Crystal & Symmetry & Case & Theory & Remark & d$_{min}$(Ce–N), q = +2 [Å] & Cerium displacement from the lattice site in the +2 charge state [Å] \\
\hline
ScAl7N8 & Cm & Ce on Sc's site, an ordered alloy & DD-RSH-CAM & this charge state isn't settled & 2.09 & 0.14 \\